Simulation summary

1. tetragonal PbNi2Hf2Si [No. 115]: r2SCAN (remark: doubtful: it includes the strain energy of another functional's geometry) excess enthalpy over a mechanical mixture of F-43m HfNiSi and F-43m HfNiPb 53.10 meV/atom